When FeTl2CsF6 in P21/c, No. 14 is calculated with r²SCAN+U, the Fe 3d electron count per atom (filled states) is 5.5, the DOS-weighted average of E − E_VBM over occupied Fe 3d states is -5.47 eV, the F 2p electron count per atom (filled states) is 5.7 and the DOS-weighted average of E − E_VBM over occupied F 2p states is -2.53 eV.

We ran r²SCAN on Fe4ZrY in F-43m, No. 216 and found that its Y 4d electron count per atom (filled states) is 2.4, its E_F-referenced center of mass of the occupied Y 4d partial DOS is -2.15 eV, its Zr 4d electron count per atom (filled states) is 3.1, its E_F-referenced center of mass of the occupied Zr 4d partial DOS is -2.02 eV, its Fe 3d electron count per atom (filled states) is 6.7 and its E_F-referenced center of mass of the occupied Fe 3d partial DOS is -2.36 eV.